oxygen vacancy in amorphous mixed In–Ga oxide, metal ratio In:Ga = 1:2, E<sub>F</sub> at the CBM, referenced to ½O<sub>2</sub>; HISS (remark: a learned potential made the glass; not checked against measurements); sample-to-sample standard deviation of E<sub>form</sub> at the most favourable site, charge state +2: 0.32 eV